Computed values

monoclinic NbSeBr₃ (C2/c, No. 15) by r2SCAN+rVV10 -> crystal density 4.78 g cm⁻³, energy above the convex hull of competing phases 6 meV atom⁻¹, cohesive energy 3.76 eV/atom
orthorhombic ErIr₃Si₂ (Imma, No. 74) by PBE -> crystal density 13.73 g cm⁻³, energy above the convex hull of competing phases 40 meV atom⁻¹, electronic density of states at the Fermi level N(E_F) 0.24 per eV per atom
orthorhombic La₂AlGe₂ (Immm, No. 71) by PBEsol -> crystal density 6.30 g cm⁻³, electronic density of states at the Fermi level N(E_F) 1.02 per eV per atom
monoclinic VPO₄·H₂O (C2/c, No. 15) by r2SCAN+rVV10 -> crystal density 3.17 g cm⁻³, energy above the convex hull of competing phases -27 meV atom⁻¹, cohesive energy 5.16 eV/atom
monoclinic CoOsAs₄ (C2/m, No. 12) by r2SCAN -> crystal density 9.37 g cm⁻³, energy above the convex hull of competing phases 18 meV atom⁻¹, cohesive energy 4.32 eV/atom, electronic density of states at the Fermi level N(E_F) 0.057 per eV per atom
rhombohedral Mg₄InSbTe₄ (R3m, No. 160) by r2SCAN -> crystal density 4.10 g cm⁻³, energy above the convex hull of competing phases 24 meV atom⁻¹, cohesive energy 2.96 eV/atom
tetragonal Ca₂BrCl₃ (P4₂nm, No. 102) by r2SCAN+rVV10 -> crystal density 2.79 g cm⁻³, energy above the convex hull of competing phases 60 meV atom⁻¹, cohesive energy 4.26 eV/atom
CsCrF6 (R-3m) by r2SCAN+U -> crystal density 3.55 g cm⁻³, energy above the convex hull of competing phases -61 meV atom⁻¹